{"compound": "InGaZnO4 (amorphous)", "system": "O atom (bonded to 1 Ga and 2 Zn; 2.98 Å from the defect) at an O vacancy holding one H (charge -1; as H on metal; the missing O was bonded to 2 In, 1 Ga and 1 Zn; nearest metals Zn at 1.6 Å, Ga at 2.2 Å, In at 2.4 Å, Ga at 3.1 Å and In at 3.3 Å)", "method": "r2SCAN", "remark": "not checked against measurements; a learned potential made the glass; metals trap two of the electrons, and in HSE06 such forms are almost never as stable as charge +1; without the cell's charged background, about 0.2 eV higher per unit of positive charge; with the core hole its sign may differ", "initial-state O 1s binding-energy shift (relative to its element's mean in the defect-free film) [eV]": -0.46, "initial-state O 1s binding-energy shift (relative to the same atom without the defect) [eV]": -0.17}